Computed values

According to DFT (r2SCAN), the (311) surface of Hf2TaN4 (Fd-3m) has a work function φ of 3.94 eV. According to HSE06, as a correction to r2SCAN+rVV10, the (100) surface plane of half-Heusler ThNiSn has a HSE06 ionization potential of 4.20 eV and a HSE06 electron affinity of the most stable surface of 3.65 eV. At the G0W0 from r2SCAN level, K₂FeC₄O₄ (Fddd) shows a computed direct bandgap Eg,dir (G0W0 with SOC) of 5.88 eV and a computed difference between the direct and fundamental band gaps (G0W0+SOC) of 0.06 eV. At the r2SCAN+rVV10 level, CuV2S4 (P3m1) shows a total magnetic moment per atom of 0.00 μ_B/atom.